Simulation summary

LiInGa<sub>2</sub>(111) (P4/mmm) / DFT-r2SCAN / surface energy: 0.5 J m⁻²
Zn<sub>5</sub>Ga<sub>5</sub>SbAs<sub>4</sub>S<sub>5</sub> (Pmm2), carriers: holes / HSE06 with spin-orbit coupling where it matters, averaged at 300 K, over all directions / direction-averaged hole mass from HSE06: 0.23 m_0
Sr2Si5N8 (Pmn21), (100) surface / DFT-r2SCAN / ionization potential: 5.4 eV
SnBi8Se (R3m) / r2SCAN+rVV10 / density: 9.16 g cm⁻³ / E<sub>compound</sub> − E<sub>competing</sub> phases: 29 meV atom⁻¹ / cohesive energy E<sub>c</sub>: 2.72 eV/atom / total DOS at the Fermi energy: 0.08 per eV per atom